First-principles data

| Crystal | Symmetry | Case | Theory | Remark | Total spin moment per cell [Bohr magnetons] | Largest local spin magnetic moment μ_spin [Bohr magnetons] |
|---|---|---|---|---|---|---|
| PtN2 | Pa-3 | F substituting for N, 1 in 16 | PBEsol | doubtful: the moment doesn't fit the electron count, so bands are partly filled on this k-mesh | 1.029 | 0.585 |